DFT results

- zinc silicon nitride in P3m1, (11-20) facet, 7.6 Å film: HSEsol electron affinity 3.67 eV
- AsIn3Sb2 in P3m1, (11-20) facet, 9.0 Å film: DFT-PBEsol electron affinity 3.96 eV
- calcium dicarbide-II, (010) facet, 6.1 Å film: DFT-PBEsol electron affinity 3.23 eV
- β-dilithium sulfate in P21/c, (001) facet, 7.9 Å film: DFT-r2SCAN electron affinity 0.73 eV
- zinc-blende BP in F-43m, (110) surface, 11.2 Å film: DFT-r2SCAN electron affinity 5.25 eV
- AlGaN2 in P4/mmm, (110) facet, 6.2 Å film: rSCAN electron affinity 3.54 eV
- zinc blende cadmium monosulfide, (110) facet, 16.8 Å film: PW91 electron affinity 4.73 eV [expt.: CdS (P63mc): electron affinity = 4.5 eV (approximate value)]
- indium monoantimonide-I, (110) facet, 13.9 Å film: DFT (LDA) electron affinity 4.15 eV [expt.: electron affinity = 4.59 eV (single crystal, (110) face, photoelectric threshold minus gap)]